Calculated properties

1. CrFe4Ir (F-43m, no. 216), Pt replacing Ir, 1 in 4: AM05 (remark: doubtful: it includes the strain energy of another functional's geometry) substitution energy -0.2 eV
2. Ta2Si (I4/mcm, no. 140), Ir replacing Si, 1 in 8: r²SCAN+SOC substitution energy 0.3 eV
3. bcc W, substitutional Y dopant, 1 in 32: DFT (PBEsol) substitution energy 2.0 eV
4. wurtz-stannite Ag2CdGeS4, Mo replacing Ag, 1 in 8: r2SCAN meta-GGA substitution energy 2.3 eV
5. SrAg8Ga4 (P-1, no. 2), In replacing Ag (10-fold site), 1 in 16: DFT-LDA (remark: doubtful: it includes the strain energy of another functional's geometry) substitution energy 0.2 eV
6. trigonal GeSb4Te7, Si replacing Sb (site 1 of 2), 1 in 16: r²SCAN+rVV10 substitution energy 0.8 eV
7. RuFeTe4 (P2/m, no. 10), S replacing Te (3-fold site), 1 in 16: DFT (PBEsol) substitution energy 0.2 eV
8. ThIr2Ge2 (Cmme), As substituting for Ge (5-fold site), 1 in 12: MACE-MPA-0 (machine-learned potential) substitution energy 0.1 eV
9. AlB2-type HfB2, Zr replacing Hf, 1 in 8: DFT (PBEsol) substitution energy 0.0 eV
10. ordered SnS1.5Te0.5 (P3m1, no. 156), Sb replacing Te, 1 in 4: r²SCAN+D3(BJ) substitution energy 0.6 eV
11. SnGaF5 (C2/c, no. 15), Au replacing Sn, 1 in 4: AM05 (remark: doubtful: it includes the strain energy of another functional's geometry) substitution energy 5.0 eV
12. TaW3S2Se6 (Pm, no. 6), Sb replacing Se (site 5 of 6), 1 in 12: r²SCAN+D3(BJ) substitution energy 2.2 eV
13. monoclinic Nb6C5 (C2/m, no. 12), Hf replacing Nb (site 1 of 2), 1 in 18: PET-MAD-S 1.6 (machine-learned potential) substitution energy -0.7 eV
14. Sn2Si5C6Ge (R3m), B substituting for C (site 4 of 6), 1 in 18: PET-OMat-S (machine-learned potential) substitution energy -0.2 eV
15. wurtzite MgSe (P63mc), Ca substituting for Mg, 1 in 18: GAM substitution energy -1.1 eV
16. chalcopyrite AgGaSe2 (I-42d, no. 122), Br replacing Se, 1 in 16: HSE06 hybrid DFT (remark: doubtful: it includes the strain energy of another functional's geometry) substitution energy 1.3 eV
17. PtAuCuIn (I-4m2, no. 119), Fe replacing Pt, 1 in 8: DFT-LDA (remark: doubtful: it includes the strain energy of another functional's geometry) substitution energy 1.6 eV
18. δ′-Ti2N (I41/amd), S substituting for N, 1 in 10: r²SCAN+SOC (remark: doubtful: it includes the strain energy of another functional's geometry) substitution energy 2.6 eV
19. TaSiTe (P4/nmm, no. 129), Br replacing Te, 1 in 8: DFT-LDA (remark: doubtful: it includes the strain energy of another functional's geometry) substitution energy 0.0 eV
20. Ca3Cu2Mn2As4 (P-3m1), Ge substituting for As (3-fold site), 1 in 12: MACE-MPA-0 (machine-learned potential) substitution energy 1.2 eV
21. wurtzite MgTe, Ti replacing Mg, 1 in 24: r²SCAN+rVV10 substitution energy 1.4 eV
22. D022 VPd3 (I4/mmm, no. 139), Mo replacing vanadium, 1 in 8: r²SCAN+D3(BJ)-ATM (remark: doubtful: it includes the strain energy of another functional's geometry) substitution energy 0.7 eV
23. α-Co (P6_3/mmc, no. 194), substitutional Ge dopant, 1 in 36: DFT-LDA (remark: doubtful: it includes the strain energy of another functional's geometry) substitution energy -0.6 eV
24. TaPd2 (Immm), Bi substituting for Ta, 1 in 9: DFT-LDA (remark: doubtful: it includes the strain energy of another functional's geometry) substitution energy 2.0 eV